Compound  Space group  System  Functional  Remark  Result
dissociative ionization of gas-phase Re(O)H by electron impact to give ReH⁺ + O + 2e⁻  -  -  CCSD(T)//ωB97X-D3(BJ)  not checked against measurements; a large triples correction; includes a large, rough spin-orbit shift; a ground state's spin is unsure  thermochemical threshold at 0 K 13.72 eV
the reaction SiH2Cl2* → SiH2Cl* + Cl* on Si-terminated C49-TiSi2(021) (axes a < c < b)  -  -  harmonic transition-state theory on rev-vdW-DF2  this method missed its lab check on barriers; DFT didn't follow the whole path  log10 of the rate constant of the forward reaction in s⁻¹ at 200 °C 8.7; log10 of the rate constant of the forward reaction in s⁻¹ at 300 °C 9.2; log10 of the rate constant of the forward reaction in s⁻¹ at 400 °C 9.5; log10 of the reverse rate coefficient in s⁻¹ per surface site at 300 °C, for unit coverages of the reacting species -1.2; reactive sticking coefficient at 300 °C (log10) -4.0
amorphous InGaZnO4 with 6.9 OH per nm²  -  N atom (in C8H25N4Sn; bonded to 2 C and Sn; one of 2 alike) of reacted Sn(NMe2)4 (turned into C8H25N4Sn (with H from the slab, on Ga and O)), coverage 0.86 per nm²  r2SCAN+rVV10  one small patch, and a learned potential made the glass; the surface is metastable, as it has a lower form; other products may be lower  length of the N–C bond 1.45 angstrom; length of the N–Sn bond 2.05 angstrom; Δz above the uppermost heavy atom of the adsorbate-free surface 3.1 angstrom
reaction TiCpNCl* → TiNCl* + (Cp)* on N/Ti-terminated TiN(100)  -  -  rev-vdW-DF2  this method missed its lab check; DFT didn't follow the whole path  activation energy from the adsorbed reactant 1.36 eV
gaseous ZrF4(NH3)  -  name: amminetetrafluorozirconium  B2GP-PLYP-D3(BJ)//ωB97X-D3(BJ)  not checked against measurements  ionization energy without geometry relaxation 13.04 eV; adiabatic IE to a weakly bound cationic complex of fragments 10.38 eV
a-In-Ga-Zn-O (In:Ga:Zn = 3:2:1) containing an H_i defect  -  Δμ = 0 relative to ½H₂, EF = CBM, sample 2 with 174 atoms  r2SCAN  a learned potential made the glass; the activation energy is too high, to judge by measurements  ΔEf(min) + ΔEm(long-range) for charge state +1 -0.17 eV
wurtzite AlN with Sn replacing Al at the 180° domain wall on (112̄0)  -  armchair inversion domain boundary, defect charge state +1, one defect per 107 Å² of wall area, wall kept planar as it moves  r2SCAN+rVV10  not checked against measurements  DW migration barrier, defect-free, same wall area 2.042 eV
amorphous indium-zinc oxide (1:3 In:Zn)  -  O atom (bonded to 3 In and 1 Zn; 2.54 Å from the defect) at interstitial H (charge -1; as H on metal; nearest metals Zn at 1.6 Å, Zn at 1.7 Å, In at 2.7 Å, Zn at 2.7 Å and In at 2.8 Å)  HSE06 on r2SCAN geometries  such values missed their lab check; a learned potential made the glass; usually not the lowest form at this charge  nuclear quadrupole coupling constant C_Q of ¹⁷O -1.72 MHz
InGaZnO₄ (R3m) containing 3.1×10²¹ cm⁻³ of B_In defects (25% of In sites)  -  Ga and Zn ordered into separate layers, periodic C1h impurity centers in the neutral charge state, lattice vectors from r2SCAN before doping, SOC off  LAK on r2SCAN geometries  the same calculation in HSE06 missed its lab check; the host is distorted throughout the cell  calculated doped-minus-undoped band gap difference using the host-like band edges 0.131 eV
CH₂C(C)CH₂(a) → CH₂C(C)CH(a) + H(a) on the Ru(101̄1) facet  -  -  r2SCAN+rVV10//rev-vdW-DF2  the same calculation in rev-vdW-DF2 missed its lab check  activation energy from the adsorbed reactant 0.55 eV
adsorbed SiH₄ on the silicon-terminated (210) surface of TiSi (indexed with b < c < a)  -  -  rev-vdW-DF2  -  ΔZPE of adsorption 0.05 eV; net adsorbate charge (Bader partitioning of the electron density) -0.50 e; work function shift on adsorption at 1 adsorbate per 0.97 nm² 0.15 eV; ω_max of the adsorbate (harmonic) 2105 cm-1
amorphous In-Ga-Zn-O (In:Ga:Zn = 2:1:1)  -  In atom (neighbours O at 2.04, 2.10, 2.11 and 2.18 Å; nearest metal Zn at 2.92 Å; 2.57 Å from the defect) at an O vacancy (charge +1; the missing O was bonded to 3 In and 1 Zn; nearest metals In at 2.1 Å, Zn at 2.2 Å, In at 2.2 Å, In at 2.6 Å and Ga at 3.3 Å)  LAK on r2SCAN geometries  not checked against measurements; a learned potential made the glass; it may ionize in a larger cell; the isotropic part lacks core polarization; this form is never the stable one in HSE06  isotropic hyperfine constant A_iso of ¹¹⁵In 213 MHz; weakest principal hyperfine coupling to the indium-115 nucleus 210 MHz; ¹¹⁵In HFCC (intermediate-magnitude principal component) 212 MHz; largest-magnitude principal value of the ¹¹⁵In hyperfine tensor 217 MHz
SiClI₂(ads) → SiClI(ads) + I(ads) on Si-terminated PtSi(011) (axes b < a < c)  -  -  harmonic transition-state theory on r2SCAN+rVV10//rev-vdW-DF2  the same calculation in rev-vdW-DF2 missed its lab check on barriers; further bonds break past the saddle  log10 of the reverse rate coefficient in s⁻¹ per surface site at 300 °C, for unit coverages of the reacting species 10.8
dangling bond of C3≡Si• type near the SiO₂/4H-SiC(11̄00) interface  -  distance 0.4 Å from interface 2 into 4H-SiC  HSE06  one site in one model  total spin magnetic moment (q = 0) 1 Bohr magnetons; shortest bond distance from the Si atom, to a neighbouring C, charge state 0 1.861 angstrom; q_IAO(Si), charge state 0 0.78 e; Hirshfeld spin moment of the Si atom carrying the most spin, charge state 0 0.57 Bohr magnetons
Si₃₆F₈O₆₈ model of FSG (SiOF) containing 7 atom % F  -  one NH3 molecule, at the transition state in the bottleneck of one simulation cell, centered 2.37 Å from the nearest atom of the unperturbed glass, shortest contact H···F 1.89 Å  r2SCAN+rVV10  the glass is a bond-switching model  7th highest harmonic normal-mode frequency of the gas species with the glass network fixed 460 cm-1; 8th highest harmonic normal-mode frequency of the gas species with the glass network fixed 380 cm-1; 9th highest harmonic normal-mode frequency of the gas species with the glass network fixed 260 cm-1; 10th highest harmonic normal-mode frequency of the gas species with the glass network fixed 210 cm-1; 11th highest harmonic normal-mode frequency of the gas species with the glass network fixed 170 cm-1
gaseous GaBr3(SMe2)  -  name: tribromo(dimethyl sulfide)gallium  r2SCAN-D4//ωB97X-D3(BJ)  not checked against measurements  ionization energy without geometry relaxation 9.27 eV; adiabatic ionisation energy 9.11 eV; adiabatic electron affinity (optimised anion fragmented but still loosely held together) 1.25 eV; vertical detachment energy of the anion (weakly bound fragments) 3.42 eV
gas-phase dissociation SiMe2(vinyl) → SiMe2 + C2H3  -  -  CCSD(T)//ωB97X-D3(BJ)  not checked against measurements  BDE at 0 K 3.08 eV
SiMe3Cl adsorbed on hydroxylated bixbyite Y2O3(111), with 3.1 bridging OH per nm²  -  coverage 0.52 per nm², reacted: split into SiC3H9 (on O) and Cl (on Y), 1 Si-Cl bond opened  ωB97M-V//r2SCAN+rVV10  not checked against measurements; other products may be lower  E_ads for reactive adsorption from the gas phase (negative if exothermic) -3.20 eV
Nb  Im-3m  free-standing 1.73 nm diameter [111] nanowire, 37 atoms per repeat  PBEsol on rescaled r2SCAN geometries  not checked against measurements  energy per atom relative to the bulk crystal at 0 K 0.623 eV per atom; excess energy per unit nominal surface area at 0 K 2.41 J m-2
gas-phase reaction AuMe(N2) → AuMe + N2  -  -  CCSD(T)//PBE0-D3(BJ)  -  bond dissociation enthalpy at 298 K 48.9 kJ mol⁻¹
bare (111) face of copper  -  reaction Hf(NEtMe)4 → C12H31HfN4* + H* (by C-H scission; Hf(NEtMe)4 = tetrakis(ethylmethylamido)hafnium) at a full inhibitor layer of acetylacetone (enol) (bound by Hacac → C5H7O2* + ½ H2; 2.7 per nm²), 1.48 nm² slab cell, gas phase at 10 Pa  transition-state theory on optB88-vdW//r2SCAN+rVV10  not checked against measurements; the inhibitors move aside, over an unknown barrier; with estimated vibrations  log10 of the first-order rate constant for reaction of the adsorbed species, in s⁻¹, at 250 °C -2.3
a regular In-O bond near the interface of amorphous Al2O3 on amorphous InGaZnO4  -  3.3 Å into the amorphous InGaZnO4 from interface 2, total charge 0, reaction: In-O + H2 → In-H + H-O  r2SCAN+rVV10  one path at one site in one model; may include a change elsewhere in the stack; the products have a lower arrangement; not checked against measurements  activation energy for the reverse reaction, Ea,r 0.19 eV; reaction energy (negative = exothermic) 0.81 eV
reaction SiI* + H* → HI* + Si* on Si-terminated tetragonal MoSi2(112) precovered with 7.3 Si per nm²  -  periodic surface cell of 1.24 square nanometres  RPBE//rev-vdW-DF2  an adsorbed state may be short-lived; the surface itself rearranges; the layer rearranges into a lower form than its reference; the search may have missed a lower arrangement of the layer; only an estimate, as no saddle converged  reverse activation energy relative to the separately adsorbed products 1.31 eV
regular Al–O bond near the interface between amorphous In₃GaZn₂O₈ and amorphous Al₂O₃ on top of it  -  0.0 Å into the amorphous Al2O3 from interface 1, total charge 0, reaction: among the atoms of Al-O + H2, a step that breaks In-O, In-O, Zn-O, O-Al, O-Al, Al-O and H-H and forms Ga-H, Ga-O, In-H, Zn-O, Zn-O, O-Al, O-H and Al-O  r2SCAN + transition-state theory with a kT/h prefactor  one path at one site in one model; a more direct path may be much lower; may include a change elsewhere in the stack; not checked against measurements  log10(k_forward [s⁻¹]), ZPE included, at 125 °C -20.4; log10(k_forward [s⁻¹]), ZPE included, at 400 °C -6.6; log10 of the reverse-reaction rate per second with zero-point vibrational energy correction, 125 °C -14.8; log10 of the reverse-reaction rate per second with zero-point vibrational energy correction, 400 °C -3.2